(111)-oriented Cu2O with a clean surface, ligand transfer O* + Hacac → O-H* + acac*, which hands acac to a top Cu atom (originally bonded to 1 O), 1.24 nm² cell by r2SCAN+rVV10 => q_Bader(Cu, reacting atom) at the TS 0.59 e, q_Bader(H, reacting atom) at the TS 0.66 e
bare copper(111), reaction Hf(NMe2)4 → C8H23HfN4* + H* (by C-H scission; Hf(NMe2)4 = tetrakis(dimethylamido)hafnium) at a full inhibitor layer of 1,2,4-triazole (bound by triazole → C2H2N3* + ½ H2; 5.4 per nm²), less one molecule per cell,, 1.48 nm² cell by r2SCAN+rVV10 (remark: the inhibitors move aside, over an unknown barrier) => q_Bader of the reacting Cu atom at the transition state 0.05 e, q_Bader of the reacting C atom at the transition state 0.56 e, q_Bader of the reacting H atom at the transition state -0.15 e